compound  symmetry  method  result
monoclinic SnNbS$_{4}$  #10  r²SCAN+D3(BJ)-ATM  calculated band gap 0.00 eV
monoclinic Ga$_{6}$As$_{2}$SbP$_{3}$  #8  PBE+D3  hole mass (harmonic mean over directions) 0.172 m_e